DFT results

Compound  Space group  Case  Functional  Remark  Result
monoclinic (P21/c) HfO2 with Mg on 3.12% of the cation sites and Nb on 6.25% of the cation sites  -  stress-free, one quasi-random Hf29Nb2MgO64 cell  r2SCAN+rVV10  -  average dynamical charge of Nb, Born (transverse) 6.16 e; average dynamical charge of Hf, Born (transverse) 5.16 e; average dynamical charge of Mg, Born (transverse) 2.39 e; average dynamical charge of O, Born (transverse) -2.57 e
c-BN  -  Mg_B-V_N associate, charge -1, spin 1/2, about Cs symmetry, nucleus: B with 4 N at 1.54 to 1.57 Å, 2.45 Å from the atom with the most spin, mean of 2 alike  HSE  in a test radical the isotropic part was over 25% off the all-electron value  smallest-magnitude ¹¹B A-tensor principal component 17.4 MHz; principal ¹¹B hyperfine coupling constant with the second-largest absolute value 18.0 MHz; boron-11 HFC principal value (largest in magnitude) 23.8 MHz; core-polarization contribution to the ¹¹B isotropic hyperfine coupling constant -1.57 MHz
freestanding (0001)-oriented film of wurtzite GaN (P63mc, 6 cation layers thick)  -  2×2 supercell, 1 F⁻ adsorbed on the positive surface and as many H⁺ on the negative surface per 35 Å² cell  r2SCAN+rVV10  not checked against measurements; the relaxation didn't fully converge; without spin, though a triplet is lower in r2SCAN+rVV10; it may have no barrier to the lower form; only metastable  avg. cation Bader charge, cation layer no. 1 from positive polar face 1.46 e; avg. cation Bader charge, cation layer no. 2 from positive polar face 1.61 e; avg. cation Bader charge, cation layer no. 3 from positive polar face 1.63 e; avg. cation Bader charge, cation layer no. 4 from positive polar face 1.63 e; avg. cation Bader charge, cation layer no. 5 from positive polar face 1.63 e; avg. cation Bader charge, cation layer no. 6 from positive polar face 1.65 e
4H-SiC  -  Sc_Si-Si_C associate, 4H polytype, charge 0, spin 1/2, on the quasi-cubic site of C and the quasi-cubic site of Si, about C3v symmetry, nucleus: Sc with 4 C at 2.07 to 2.28 Å and 4 Si at 2.53 to 2.63 Å, part of the defect, 2.53 Å from the atom with the most spin  r2SCAN on HSE06 geometries  not checked against measurements  ⁴⁵Sc quadrupolar coupling constant C_Q -27.9 MHz
cubic CoSi2  Fm-3m, cubic  Cd_Co, rich limits from the elemental reference phases or the onset of spontaneous vacancy formation, neglecting secondary compound phases  RPBE on r2SCAN geometries  not checked against measurements  dissolution energy of Cd from bulk Cd (Co-rich) 3.85 eV; dissolution energy of Cd from bulk Cd (Si-rich) 2.62 eV
orthorhombic IrSi  Pnma, orthorhombic  interstitial helium (He_i) diffusion, kick-out path with He replacing Si, parallel to [001], the direction of lowest diffusivity  RPBE + harmonic transition-state theory on rescaled r2SCAN geometries and vibrations  not checked against measurements; the barrier within one plane is at rougher settings; one hop wasn't confirmed by a DFT saddle, so a barrier may be higher; most of the impurity would be trapped at vacancies, so a measured diffusivity would be lower  log10 of the diffusion coefficient in m²/s at 100 °C -24.7; log10 of the diffusion coefficient in m²/s at 400 °C -16.0; log10 of the diffusion coefficient in m²/s at 800 °C -12.0; apparent activation energy of the diffusion coefficient at 400 °C 1.45 eV; log₁₀[D₀/(m² s⁻¹)] at 400 °C -5.2
SiBr2I2* → SiBr2I* + I* on the Si/Ti-terminated C54-TiSi2(131) surface (lattice parameters a < b < c)  -  -  rev-vdW-DF2  it probably has a faster way to split; a reactant or product has no intact minimum; further bonds break past the saddle  d_TS(Si-I), breaking bond 3.39 Å; magnitude of the imaginary frequency at the transition state in the rigid-slab approximation 52 cm⁻¹; net atomic Bader charges summed over the adsorbate in the transition state -1.09 e
Si-Si bond breaking in SiH(OH)-Si by F⁻/NH4⁺ in water, edge site, ten-atom Si cage with H termination, (100)-face cluster model  -  associative reaction path, 1 M etchant as a preformed complex, 3 added explicit waters  LC-ωPBE-D3(BJ)/SMD//B3LYP-D4  this method missed its lab check  Gibbs free energy of the reactant complex relative to the separated reactants at 25 °C 14.7 kJ/mol; relative Gibbs energy of TS1 (Si-F formation, 25 °C, separated reactants taken as zero) 49.6 kJ/mol; ΔG(INT1, adduct) at 25 °C relative to separated reactants 37.0 kJ/mol; free energy of the second transition state (Si–Si bond breaking) with respect to the isolated reactants at 25 °C 68.0 kJ/mol; second-intermediate free energy referenced to the free reactants (bond broken, entering group bonded to the centre, 25 °C) 58.7 kJ/mol; ΔG‡ for H transfer via TS3 measured from the separated reactants at 25 °C 60.2 kJ/mol
reaction vtms* → Si(CH3)3* + CH2CH* on Al/Cu-terminated θ-CuAl2(101)  -  vtms: vinyltrimethylsilane, SiC5H12  RPBE//rev-vdW-DF2  not checked against measurements  reaction energy with each species adsorbed separately 0.03 eV
single Sc atom on freestanding InSe monolayer with one Se vacancy in the top Se layer  -  adsorbed from above, 63-atom sheet supercell  r2SCAN+rVV10  -  HOMO energy relative to the vacuum level on the atom's side -4.84 eV; E_LUMO vs. vacuum level on the side with the atom -4.03 eV
cubic Ta  Im-3m, cubic  B_i, p(B2H6) = p(H2) = 1 bar, assuming no compound formation  r²SCAN  this method missed its lab check on heats of solution; beyond the dilute limit, so only a formal value  log10 of the boron solubility (atoms per host atom) at 100 °C 7.4; log10 of the boron solubility (atoms per host atom) at 400 °C 6.6; log10 of the boron solubility (atoms per host atom) at 800 °C 6.3
gas-phase reaction Rh(Me-amd)(CO)2 + H2S → RhH(Me-amd)(SH)(CO)2  -  Me-amd: N,N'-dimethylacetamidinate  PW6B95-D3(BJ)//ωB97X-D3(BJ)  the same calculation in ωB97M-V missed its lab check on transition metals' reaction enthalpies; a species has a lower, rearranged form  H(products) − H(reactants) at 298 K 18.7 kJ/mol
amorphous Ga-Zn oxide (Ga:Zn = 2:1)  -  O atom (bonded to 1 Ga and 2 Zn at 1.79 to 2.00 Å), defect-free, quenched sample 3  r²SCAN  such values missed their lab check; a learned potential made the glass; the sign means little, as η is near 1  ¹⁷O quadrupolar coupling constant C_Q -4.50 MHz; η_Q 0.94
Ge dangling bond backed by two O and one Ge near the GeO2/Ge(001) interface (model 2)  -  1.1 Å into the amorphous GeO2 from interface 1, total charge 0, reaction: Ge• + HCl → Ge-Cl + H  r²SCAN  one path at one site in one model; the released atom ends up bonded, not free; may include a change elsewhere in the stack; not checked against measurements  transition-state energy relative to the isolated neutral dangling bond and gas-phase HCl 0.43 eV
amorphous ZrO2 on an amorphous Al2O3 substrate  -  O atom (bonded to 3 Zr at 2.12 to 2.25 Å; 2.8 Å from the defect's centre; 4.2 Å into the amorphous ZrO2 from the interface) at an O vacancy (charge 0; 5.5 Å into the amorphous ZrO2 from the interface) in a stack  r2SCAN ΔSCF on HSE06 geometries  atoms' shifts narrowly missed their lab check; one small model of the interface  O 1s core-level shift relative to the same atom in the defect-free structure -0.32 eV
gas-phase oxidative addition Rh(MeC(NMe)2)(CO)2 + Si2H6 → Rh(MeC(NMe)2)(SiH3)2(CO)2  -  Me-amd: N,N'-dimethylacetamidinate  ωB97X-D3(BJ)  -  Hirshfeld stockholder charge of the first reactant's rhodium atom 0.22 e; d(Si–Si) of the reacting bond in the second reactant 2.33 Å; Mayer bond order (MBO) of the second reactant's reacting Si–Si bond 0.95; net atomic charge of the reacting Si in reactant 2 by Hirshfeld partitioning 0.2 e
H3O⁺-assisted hydrolysis of GeH(OH)2–SiH3 (a cluster mimicking SiGe) at the Ge–Si bond in water  -  1 M etchant, +3 explicit H2O, dissociative route  ωB97M-V/SMD//B3LYP-D4  this method missed its lab check; probably too high, as the hydronium must stay beside the bond; ωB97M-V's barriers for Ge and SiGe are far above those from measured etch rates  ΔG‡ at 25 °C (maximum rise in G from the reactants or any prior minimum) 211.1 kJ/mol; log10(k_Eyring/s⁻¹) per bond at 25 °C with 1 mol/L etchant -24.2; Eyring log(k_2/M⁻¹ s⁻¹) per bond at 25 °C and infinite dilution -24.2
aqueous cleavage of the Si-O bond of Si-OH at a corner of the cube Si8O12, whose other corners bear H (a cluster model of SiO2) by HF  -  3 additional explicit H₂O, etchant at 1 mol L⁻¹, associative reaction path  r2SCAN-D4/SMD//B3LYP-D4  this method missed its lab check  free energy of TS1 with respect to the isolated reactants at 25 °C (Si–F formation with 2 H transfers) 50.8 kJ/mol; ΔG(INT1, adduct) at 25 °C relative to separated reactants 50.0 kJ/mol; free energy at 25 °C of the second activated complex (2 hydrogen transfers) relative to the sum of the individual reactant free energies 53.2 kJ/mol; ΔG of the second intermediate vs. separated reactants (adduct, 25 °C) 45.8 kJ/mol; Gibbs free energy of the product complex relative to the separated reactants at 25 °C 20.0 kJ/mol
wurtzite AlN  P63mc  Li on Al's site next to Ti on Al's site, charge -2, spin 1/2, about Cs symmetry, nucleus: Li with 4 N at 1.99 to 2.08 Å, part of the defect, 2.9 Å from the atom with the most spin  HSE  -  ⁷Li Fermi contact coupling A_iso -0.28 MHz; anisotropic ⁷Li hyperfine constant b (A∥ = a + 2b) 1.21 MHz; quadrupole coupling constant χ(⁷Li) -0.12 MHz; Voronoi atomic spin population ρ 0.004 electrons
aqueous cleavage of the Si-N bond of Si(OPO(OH)2)(OH)2-NHSiH3 (a cluster model of nitride in phosphoric acid) by OH⁻ with N(CH3)4⁺  -  associative reaction path, 1 M etchant as a preformed complex, 3 added explicit waters  r2SCAN-D4/SMD//B3LYP-D4  this method missed its lab check; the change with temperature is unreliable; ωB97M-V's Si-N barriers are far below those from measured etch rates  log₁₀(k_TST/s⁻¹) per bond (80 °C, [preassociated etchant] = 1 M) 3.8
amorphous In-Ga-Zn oxide (In:Ga:Zn = 10:1:1)  -  O atom (of a hydroxyl; neighbours Zn at 1.99 Å (which has 5 O), In at 2.25 Å (6 O), In at 2.33 Å (5 O); H at 0.988 Å; 0.99 Å from the defect) at interstitial H (charge +1; as a hydroxyl; nearest metals Zn at 2.5 Å, In at 2.8 Å, In at 2.9 Å, In at 2.9 Å and In at 3.0 Å), 1 eV broadening, energy scale calibrated to ZnO's measured peak  r2SCAN with a full core hole  not checked against measurements; a learned potential made the glass  cross-section at the top of the only O K-edge NEXAFS peak 1.27 Mb
chlorinated monoclinic HfO2(-111), with 2.3 terminal Cl and 6.9 bridging Cl per nm²  -  recoil ejection of HfCl3 from the surface, kick along the outward normal to the group HfCl3 as a whole with ligands that it shared with its neighbours, which has 4 Hf-O and 5 Cl-Hf bonds to the surface and whose Hf lies 2.16 Å below the highest atom, 1.31 nm² cell at 0 K  HSE06 on r2SCAN geometries  not checked against measurements  E_removal (neutral HfCl3 to infinite separation, unrelaxed) 15.21 eV
clean hexagonal La2O3(0001)  -  C atom (bonded to N and 2 C, and to La of the surface) of intact adsorbed aniline, surface coverage 0.83 nm⁻²  r2SCAN on r2SCAN+rVV10 geometries  -  ground-state q_Bader(C) 0.37 e
Ru(0001), with a quarter layer of O in hcp hollows (2×2)  -  C atom (in a molecule with no bond to the surface; bonded to 3 H and C) of intact adsorbed SiMe3(OEt), coverage 0.99 per nm²  r2SCAN+rVV10  -  length of the shortest carbon–hydrogen bond 1.09 Å; largest bonded C–H distance 1.11 Å; d_C-C 1.51 Å; height z (z = 0 at the top heavy atom of the adsorbate-free surface) 2.0 Å